DFT results

surface-hydroxylated m-HfO2(-111) (2.3 OH_t and 2.3 OH_br per nm²), surface Hf atom (bonded to 6 O, and to F of the adsorbate; 1.9 Å below the adsorbate-free surface's top heavy atom; one of 2 alike) beside intact adsorbed octafluorocyclobutane, at a coverage of 0.76/nm²
functional: r²SCAN ΔSCF on r²SCAN+rVV10 geometries
remark: its lab check passed, but had no case like this; its calibration, in a metal, may not carry over; less sure for a transition metal in a compound
BE(Hf 4f7/2) relative to E_vac of the surface prior to adsorption (single-line experimental calibration): 21.52 eV